Computed values

Task: estimate the DFT (r2SCAN) result for a (001) slab of tantalum niobium vanadium phosphide (Ta6NbVP8) (Cmm2, No. 35).
Answer: surface energy σ 2.26 J m-2

Q: What does DFT (r2SCAN) give for a D03 Fe3Ge(331) slab (remark: perhaps lowered by a distortion)?
A: The surface energy σ is 1.67 J m-2.

Q: What does r2SCAN+rVV10 give for La2Se2S (Pnma)?
A: The rigidity modulus is 30 GPa and the tensile modulus is 77 GPa.

Q: What does r2SCAN+rVV10 give for BaPbSb2(PO4)4(P2O7) (P3, No. 143)?
A: The crystal density is 4.42 g/cm³, the formation energy ΔE_cp relative to the most competing phases is 55 meV atom⁻¹ and the E_coh per atom is 5.12 eV atom⁻¹.

Q: What does DFT (r2SCAN) give for intermetallic PtAg3 (P63/mmc, No. 194)?
A: The net magnetization is 0.00 μB/atom.

Q: What does r2SCAN+rVV10 give for potassium copper phosphide (K3Cu3P2) (R-3m, No. 166)?
A: The formation energy from the elements is -0.40 eV atom⁻¹.

Task: estimate the DFT (r2SCAN) result for a (110) slab of nickel iron oxide (Ni13Fe2O16) (C2/m, No. 12).
Answer: surface energy σ 1.51 J m-2

Task: estimate the hybrid DFT (HSE06) result for CsB4C2N3 (C2/c, No. 15).
Answer: calculated smallest direct gap 2.37 eV and calculated band gap in the presence of spin-orbit coupling 2.35 eV